First-principles data

| formula | case | functional | remark | common logarithm of the net per-site reaction rate in s⁻¹ at 150 °C, competition from other reactions ignored | common logarithm of the net per-site reaction rate in s⁻¹ at 250 °C, competition from other reactions ignored | common logarithm of the net per-site reaction rate in s⁻¹ at 350 °C, competition from other reactions ignored | common logarithm of the net per-site reaction rate in s⁻¹ at 450 °C, competition from other reactions ignored |
|---|---|---|---|---|---|---|---|
| bare Cu(111) | reaction SiH3(NSi2H6) → SiH3* + NSi2H6*, 0.88 nm² cell, gas at 10 Pa | transition-state theory on r²SCAN+rVV10 | this method missed its lab check on sticking probabilities; the product can fall back, so it assumes a further step that takes 1 s; with estimated vibrations | -5.4 | -5.9 | -7.4 | -8.4 |